1. amorphous In-Zn-O with In:Zn = 2:1, Zn atom (bonded to 4 O; 3.95 Å from the defect) at an O vacancy holding two H (charge +2; as one H on metal and a hydroxyl; the missing O was bonded to 2 In and 2 Zn; nearest metals Zn at 2.2 Å, In at 2.2 Å, Zn at 2.3 Å, In at 2.6 Å and In at 2.9 Å): r²SCAN (remark: not checked against measurements; a learned potential made the glass; includes a lasting rearrangement of the glass; without the cell's charged background, about 0.2 eV higher per unit of positive charge; with the core hole its sign may differ) initial-state Zn 1s binding-energy shift (relative to its element's mean in the defect-free film) -0.32 eV, initial-state Zn 1s binding-energy shift (relative to the same atom without the defect) -0.11 eV
2. alpha-Al2O3 [R-3c], Ca on Al's site next to Ga on Al's site, charge -1, atom: Ca with 6 O at 2.08 to 2.29 Å, part of the defect: r²SCAN Bader charge of Ca (ground state) 1.50 e
3. a free-standing (-111) film of 6 cation layers cut from monoclinic (P21/c) ZrO2, with 2 H2O taken up on each face, doped with 1 Sr for Zr and 1 O vacancy per 44 Å² cell, dopants in the middle layers: r2SCAN+rVV10 (remark: not checked against measurements; sensitive to the arrangement of H; the k-mesh can miss a band edge) ionisation energy (face with the higher vacuum level) 6.65 eV, ionisation energy (face with the lower vacuum level) 6.60 eV, electron affinity (face with the higher vacuum level) 2.65 eV, electron affinity (face with the lower vacuum level) 2.59 eV, calculated band gap (counting any surface states) 4.00 eV
4. Si-H bond cleavage in SiH3-H by HF in the presence of H3O⁺ in water, 3 extra explicit H2O, [preassociated etchant] = 1 M, direct route, no adduct: ωB97M-V/SMD//B3LYP-D4 (remark: this method missed its lab check) gas-phase electronic part of the Gibbs energy barrier at 25 °C 115.8 kJ/mol, continuum solvation part of the Gibbs energy barrier at 25 °C -68.0 kJ/mol, zero-point part of the Gibbs energy barrier at 25 °C 7.0 kJ/mol, thermal enthalpy part of the Gibbs energy barrier at 25 °C -1.3 kJ/mol, entropic (-TΔS) part of the Gibbs energy barrier at 25 °C 42.7 kJ/mol